{"formula": "Ca₂CuFeO₃S", "case": "slab model of the (100) surface, approximately 8 Å thick, with Co on the outermost Fe sites", "xc": "optPBE-vdW", "remark": "doubtful", "density of electronic states g(E) within roughly 0.2 eV on either side of the Fermi level [states/eV per atom]": 0.356}
{"formula": "Au4InGa2", "sg": "R-3m", "case": "(10-11) surface, 7.3 Å film", "xc": "DFT (PBEsol)", "density of electronic states g(E) within roughly 0.2 eV on either side of the Fermi level [states/eV per atom]": 0.397}
{"formula": "HfCuGe2", "sg": "P4/nmm", "case": "(100) surface, 5.6 Å film", "xc": "vdW-DF3-opt1", "density of electronic states g(E) within roughly 0.2 eV on either side of the Fermi level [states/eV per atom]": 0.660}
{"formula": "ScNbRuRh", "sg": "F4̄3m", "case": "(110) face, 13.4 Å thick", "xc": "vdW-DF-cx", "remark": "doubtful", "density of electronic states g(E) within roughly 0.2 eV on either side of the Fermi level [states/eV per atom]": 0.793}
{"formula": "YMn4Si2", "sg": "Cmmm", "xc": "r2SCAN meta-GGA", "density of electronic states g(E) within roughly 0.2 eV on either side of the Fermi level [states/eV per atom]": 0.601}
{"formula": "Zr₂TiAu", "sg": "P4/mmm", "xc": "DFT (PBEsol)", "density of electronic states g(E) within roughly 0.2 eV on either side of the Fermi level [states/eV per atom]": 0.878, "mean carrier speed at the Fermi energy [10⁵ m/s]": 2.641}
{"formula": "Ru₄RhAl₅", "case": "slab model of the (110) surface, approximately 9 Å thick, {310} in cubic notation", "xc": "HSE12s+SOC", "density of electronic states g(E) within roughly 0.2 eV on either side of the Fermi level [states/eV per atom]": 0.442}
{"formula": "Y₃NbRu₄", "sg": "P4/mmm", "case": "(110) face, 6.9 Å thick", "xc": "HISS", "density of electronic states g(E) within roughly 0.2 eV on either side of the Fermi level [states/eV per atom]": 0.624}
{"formula": "Sr₂InSn", "sg": "P2₁/m", "xc": "r2SCAN+SOC", "density of electronic states g(E) within roughly 0.2 eV on either side of the Fermi level [states/eV per atom]": 0.526}
{"formula": "FePt4", "sg": "I4/m", "case": "(100) surface, 6.1 Å film", "xc": "DFT (PBEsol)", "density of electronic states g(E) within roughly 0.2 eV on either side of the Fermi level [states/eV per atom]": 1.099, "spin polarisation near the Fermi level [%]": 5.07, "maximum atom-resolved spin moment [μB]": 3.301}
{"formula": "BaCd₂", "sg": "Imma", "case": "(110) face, 8.8 Å thick", "xc": "DFT (PBEsol)", "density of electronic states g(E) within roughly 0.2 eV on either side of the Fermi level [states/eV per atom]": 0.884}
{"formula": "V₄Al₅", "sg": "I4/mmm", "xc": "DFT-LDA", "density of electronic states g(E) within roughly 0.2 eV on either side of the Fermi level [states/eV per atom]": 0.660}
{"formula": "Cu₃Si", "sg": "Pm3̄m", "xc": "r2SCAN+rVV10", "density of electronic states g(E) within roughly 0.2 eV on either side of the Fermi level [states/eV per atom]": 0.265, "mean carrier speed at the Fermi energy [10⁵ m/s]": 10.41}
{"formula": "RuB", "case": "slab model of the (112̄0) surface, approximately 7 Å thick, with Os on the outermost Ru sites", "xc": "DFT (PBEsol)", "density of electronic states g(E) within roughly 0.2 eV on either side of the Fermi level [states/eV per atom]": 0.616}
{"formula": "LaZr₂Ga₂", "sg": "I4/mmm", "xc": "r2SCAN meta-GGA", "density of electronic states g(E) within roughly 0.2 eV on either side of the Fermi level [states/eV per atom]": 1.187}
{"formula": "Ca₄Sn₂N", "case": "slab model of the (001) surface, slab thickness of about 7 Å, indexed in the ordered cell, Ca atoms nearest the surface replaced with Cd", "xc": "r2SCAN meta-GGA", "density of electronic states g(E) within roughly 0.2 eV on either side of the Fermi level [states/eV per atom]": 0.383}
{"formula": "Mg7Sn", "sg": "I4/mmm", "case": "(100) surface, 4.5 Å film", "xc": "DFT (PBEsol)", "remark": "doubtful", "density of electronic states g(E) within roughly 0.2 eV on either side of the Fermi level [states/eV per atom]": 0.634}
{"formula": "TiRhCu₂", "sg": "I4/mmm", "case": "(100) face, 7.1 Å thick", "xc": "WC", "density of electronic states g(E) within roughly 0.2 eV on either side of the Fermi level [states/eV per atom]": 0.637}
{"formula": "NbRhAu", "sg": "I4mm", "xc": "MGGAC", "density of electronic states g(E) within roughly 0.2 eV on either side of the Fermi level [states/eV per atom]": 0.595, "mean carrier speed at the Fermi energy [10⁵ m/s]": 3.760}
{"formula": "Sc₆GeSe₂S₃", "sg": "C2/m", "case": "(010) face, 5.6 Å thick", "xc": "DFT (PBEsol)", "density of electronic states g(E) within roughly 0.2 eV on either side of the Fermi level [states/eV per atom]": 0.428}
{"formula": "Sc3PdO", "case": "(100) film, about 9 Å thick (on the ordered crystal's own axes), with Bi for the outermost Sc", "xc": "HSE06 hybrid DFT", "density of electronic states g(E) within roughly 0.2 eV on either side of the Fermi level [states/eV per atom]": 0.440}
{"formula": "Pd₂Cu₂Sn", "sg": "C2/m", "case": "(010) face, 8.0 Å thick", "xc": "DFT (PBEsol)", "density of electronic states g(E) within roughly 0.2 eV on either side of the Fermi level [states/eV per atom]": 0.458}
{"formula": "CaY₂Ru", "sg": "P4/mmm", "xc": "OFR2", "density of electronic states g(E) within roughly 0.2 eV on either side of the Fermi level [states/eV per atom]": 0.717}
{"formula": "MnCoTe₂", "sg": "P4̄m2", "case": "two-dimensional crystal, 2-layer slab", "xc": "HSE06 hybrid DFT", "density of electronic states g(E) within roughly 0.2 eV on either side of the Fermi level [states/eV per atom]": 0.243, "spin polarisation near the Fermi level [%]": 27.92, "maximum atom-resolved spin moment [μB]": 4.224}